Simulation summary

## tetragonal As2BaCr2 [No. 139], (001)-oriented surface, top layer half a layer of Ba, then As
r²SCAN results
on-site magnetic moment μ of the outermost Cr atoms: 3.18 μB

## FeB-type CuEu, (101)-oriented surface, top layer Eu, then Eu and Cu
r²SCAN results
on-site magnetic moment μ of the outermost Eu atoms: 6.94 μB

## tetragonal FePd3 [No. 139], (101)-oriented surface, top layer half a layer of Fe, then Pd
r²SCAN results
on-site magnetic moment μ of the outermost Fe atoms: 3.49 μB
on-site magnetic moment μ of the outermost Pd atoms: 0.33 μB

## orthorhombic AlAu2U [No. 62], (100)-oriented surface, top layer 2 Au, then Al
r²SCAN results
on-site magnetic moment μ of the outermost U atoms: 2.85 μB